DFT results

According to DFT-PBEsol, BaCa₈AsP₅ (No. 1) (remark: doubtful) has an electron effective mass of 0.72 m_0.
According to hybrid DFT (HSE06), K2BaCdBiSb (I212121) has an electron effective mass of 0.10 m_0.
According to SCAN, KAlS₂ (No. 166) has an electron effective mass of 0.41 m_0.
At the MVS level, aluminum niobate (AlNbO₄) (No. 14) (remark: doubtful) shows an electron effective mass of 0.80 m_0.
According to r2SCAN+rVV10, Mg₂BiSbO₆ (No. 148) has an electron effective mass of 0.80 m_0.
According to OFR2, Sr₂TiGeO₆ (No. 225) (remark: doubtful) has an electron effective mass of 1.56 m_0.
At the TASK level, ordered Sr₀.₅Ca₀.₅Br₂ (No. 65) (remark: doubtful) shows an electron effective mass of 1.08 m_0.
At the DFT (LDA) level, AuAlS₂ (No. 194) shows an electron effective mass of 0.29 m_0.
According to r2SCAN+D3(BJ), Li₂GaScO₄ (No. 10) has an electron effective mass of 0.57 m_0.
According to HISS, YGaO₃ (No. 167) has an electron effective mass of 0.53 m_0.
According to SCAN+rVV10, Pb₂MgI₆ (No. 162) has an electron effective mass of 0.41 m_0.
At the DFT (LDA) level, RhAlCl₆ (No. 5) (remark: doubtful) shows an electron effective mass of 1.77 m_0.
According to DFT (r2SCAN), PbZn₄S₂Se₃ (No. 160) has an electron effective mass of 0.99 m_0.
According to TASK, MgGeS₃ (No. 148) has an electron effective mass of 0.58 m_0.
According to DFT-PBEsol, Mg₄CdZnO₆ (No. 164) has an electron effective mass of 0.36 m_0.
At the v2-sregTM level, In₂SnTe₅ (No. 1) shows an electron effective mass of 0.50 m_0.